Simulation summary

Calculations on the etch step CF4(g) → CF3 (on 1 Rh) + F (on 3 Rh) (CF4 breaking its C-F bond) on clean Rh(111) surface (in-plane supercell area: 0.99 nm2) with r²SCAN+rVV10 (remark: not checked against measurements; r2SCAN+rVV10's magnetism here may be an artefact) yield a binding energy of the reactant on the surface before reaction (negative if bound) of -0.27 eV and a ΔE_rxn (separated reactants → product) of -0.56 eV. With PBEsol on r²SCAN geometries, we obtain for an extra Mg atom in amorphous NbN (relaxed from the largest voids, mean over sites) (remark: the same calculation in r2SCAN missed its lab check; a learned potential made the glass; the glass settled further at some sites; single hops understate the barrier to diffusion) an energy barrier of the most facile single hop of 1.36 eV. With r²SCAN+rVV10, we obtain for an unsupported 6-cation-layer Hf0.5Zr0.5O2 (001) slab cleaved from the antipolar Pbca phase (indexing cell 10.0 × 5.2 × 5.1 Å, alternate-plane Hf/Zr order, substitution per face: 2 NH for O per 53 Å²) (remark: not checked against measurements; sensitive to the arrangement of H; the k-mesh can miss a band edge) an IP (average of both sides) of 6.51 eV, an electron affinity averaged over both surfaces of 2.78 eV and a computed Eg (counting any surface states) of 3.74 eV. Calculations on MgZnO2 (Pmc21) with 12.5% of the Mg sites occupied by Hf (2.6×10²¹ cm⁻³) (ordered alloy, neutral dopant supercell, cell not relaxed after doping (undoped r2SCAN lattice), m site, no spin-orbit) with TASK on r²SCAN geometries (remark: not checked against measurements; the host is distorted throughout the cell) yield a ΔEV on doping (host-core aligned) of -0.207 eV, an unfolded weight at the valence band edge Ev of 73 % and a Hf-projected weight of the valence-band edge of 0.3 %. With RPBE//r²SCAN+rVV10, we obtain for the reaction WF6 → WF5* + F* (dissociative adsorption) on Re(0001) clean surface (1.05 nm² simulation cell) (remark: r2SCAN+rVV10 missed its lab check on barriers; a barrierless path may exist; a higher saddle may lie on the way; the saddle covers only a later part of the step; the saddle covers only part of the step) a barrier for the reverse reaction of 0.46 eV. With r²SCAN molecular dynamics, we obtain for the recoil ejection of Hf from the surface of originally bare monoclinic HfO2(-111) on which O has been replaced by 2 F at 3.1 per nm² (kick along the outward normal to the Hf atom, which has 4 Hf-O and 3 Hf-F bonds to the surface and lies 1.78 Å below the highest atom, 1.31 nm² cell at 0 K, one trajectory after a recoil of 23.71 eV, the departing fragment being the kicked atoms with any ligands that hung on them, less any that have broken away) a largest surface-ward force on the departing fragment of 7.75 eV/Å and a vertical rise of the escaping fragment at the force maximum of 2.11 Å. With r²SCAN on r²SCAN+rVV10 geometries, we obtain for a surface Si atom (bonded to 3 N, and to C of the adsorbate; 0.2 Å below the adsorbate-free surface's top heavy atom) beside intact adsorbed C2H4 on bare β-Si3N4(0001) (coverage 0.67 per nm²) (remark: the surface is metastable, as it has a lower form) a ground-state Bader charge of Si of 2.98 e and an atoms-in-molecules (AIM) charge on Si with the core vacancy present and its charge counted of 2.62 e. Calculations on Ni 6-mer on Si(111) with a complete CH3 termination of one CH3 on every top Si atom (most stable cluster geometry obtained, surface reaction not included) with HSE06+D3(BJ)//r²SCAN+rVV10 (remark: the same calculation in r2SCAN+rVV10 missed its lab check; may include a change of the surface itself; an atom lies within the surface; the lowest form lies wholly beneath the top layer; a much lower form may have been missed; a larger cell may hold a lower, longer shape; the flat form isn't level) yield a mean adsorption energy per atom relative to free atoms (positive = exothermic) of 3.50 eV. With PBEsol on r²SCAN geometries, we obtain for Rh replacing vanadium (Rh_V) in V2N (P-31m) (chemical potentials bounded by the elemental phases or spontaneous vacancy formation, competing compounds not considered) (remark: not checked against measurements) a solution energy of Rh under V-rich conditions, relative to bulk Rh of 2.32 eV and a solution energy of Rh under N-rich conditions, relative to bulk Rh of 0.63 eV. With r2SCAN, we obtain for a Ga atom (bonded to 4 O at 1.86 to 1.89 Å) (the lower in coupling of 2 such) in amorphous oxide of In and Ga in the atomic ratio 1:1 (quenched, defect-free, sample ID 5) (remark: such values missed their lab check; a learned potential made the glass; the sign means little, as η is near 1) a C_Q (e²qQ/h) of ⁷¹Ga of -12.6 MHz and a quadrupolar asymmetry of 1. Calculations on an O atom (bonded to 2 Ga and 2 Zn; to 2 Ga and 1 Zn without the defect; 2.67 Å from the defect) at interstitial H (charge -1; as a hydroxyl; nearest metals Ga at 2.3 Å, Ga at 2.6 Å, Ga at 2.7 Å, Zn at 3.0 Å and Ga at 3.2 Å) in amorphous oxide of Ga and Zn in the atomic ratio 5:1 with LAK on r²SCAN geometries (remark: such values missed their lab check; a learned potential made the glass; metals trap two of the electrons; includes a lasting rearrangement of the glass) yield a ¹⁷O NMR quadrupolar coupling parameter C_Q of -3.02 MHz. With RPBE ΔSCF on r²SCAN+rVV10 geometries, we obtain for a surface Pt atom (bonded to 9 Pt, and to Al of the adsorbate; 0.1 Å above the adsorbate-free surface's top heavy atom; one of 2 alike) beside the adsorbed product of the step AlMe2(OiPr) → AlMe(OiPr)* + Me* on clean Pt(111) surface (adsorption density 0.94 nm⁻²) (remark: its lab check passed, but had no case like this; the program warned about the relaxation's electronic state; the product may have lower forms) a binding energy of the Pt 4f7/2 photoemission line (zero at the Fermi level, calibrated using one measured line) of 71.04 eV and a Pt 4f7/2 binding energy shift relative to the substrate peak of -0.03 eV. With r2SCAN, we obtain for an O atom (bonded to 3 In and 1 Zn at 1.98 to 2.28 Å) in amorphous InGaZnO_x (In/Ga/Zn molar ratio 5/1/3) (quenched, defect-free, sample ID 5) (remark: such values missed their lab check; a learned potential made the glass) a ¹⁷O NMR quadrupolar coupling parameter C_Q of -1.21 MHz and a quadrupolar asymmetry of 0.82. With LAK on r²SCAN geometries, we obtain for an O atom (bonded to 1 In, 1 Ga and 1 Zn; 2.79 Å from the defect) at an O vacancy holding one H (charge -1; as H on metal; the missing O was bonded to 2 In, 1 Ga and 1 Zn; nearest metals In at 1.8 Å, Zn at 1.9 Å, Ga at 2.3 Å, In at 2.6 Å and Zn at 3.0 Å) in InGaZnO4 in the amorphous state (remark: such values missed their lab check; a learned potential made the glass; it may ionize in a larger cell; metals trap two of the electrons, and in HSE06 such forms are almost never as stable as charge +1) a ¹⁷O NMR quadrupolar coupling parameter C_Q of 4.74 MHz. With HSE06, we obtain for Sb replacing La (Sb_La) in hexagonal La2O3 (spin state with total moment 1 μB for defect charge -1 and 0 μB for defect charge -2, metastable form of the defect at charge -1) (remark: one charge is never the lowest (negative U); such values missed their lab check) a full width at half maximum of the emission band at 0 K for electron capture at charge -1 of 0.45 eV. Calculations on a Ga atom (bonded to 4 O; 2.73 Å from the defect) at interstitial H (charge +1; as a hydroxyl; nearest metals In at 2.6 Å, In at 2.6 Å, In at 2.6 Å, Ga at 2.7 Å and In at 2.8 Å) in amorphous InGaZnO_x (In/Ga/Zn molar ratio 3/1/1) with r2SCAN (remark: such values missed their lab check; a learned potential made the glass; includes a lasting rearrangement of the glass) yield a C_Q (e²qQ/h) of ⁷¹Ga of 24.5 MHz and a quadrupolar asymmetry of 0.23.